DFT results

PBEsol + Boltzmann transport with a constant relaxation time run on Li2Pt [P6/mmm, hexagonal], r2SCAN structure (remark: the same calculation in r2SCAN missed its lab check on Hall coefficients for a constant mean free path; the lattice has imaginary phonons at 295 K in one or more functionals; a component's sign depends on the scattering that is assumed; so anisotropic that a polycrystal's value can lie far from the mean) finished: ordinary Hall effect (OHE) coefficient in a weak a-axis magnetic field at 295 K (negative for electrons) = -1.22 ×10⁻¹⁰ m³/C, initial slope dρ_H/dB of the ordinary Hall resistivity at 295 K for B ∥ c (negative if electron-like) = 0.458 ×10⁻¹⁰ m³/C, direction-averaged ordinary low-field Hall coefficient R_H at 295 K (negative for electrons) = -0.659 ×10⁻¹⁰ m³/C
PBEsol + Boltzmann transport with a constant mean free path run on Hf2Cd [I4/mmm], r2SCAN structure (remark: the same calculation in r2SCAN missed its lab check; a component's sign depends on the scattering that is assumed) finished: ordinary Hall effect (OHE) coefficient in a weak a-axis magnetic field at 295 K (negative for electrons) = 8.15 ×10⁻¹⁰ m³/C, initial slope dρ_H/dB of the ordinary Hall resistivity at 295 K for B ∥ c (negative if electron-like) = -2.61 ×10⁻¹⁰ m³/C, direction-averaged ordinary low-field Hall coefficient R_H at 295 K (negative for electrons) = 4.56 ×10⁻¹⁰ m³/C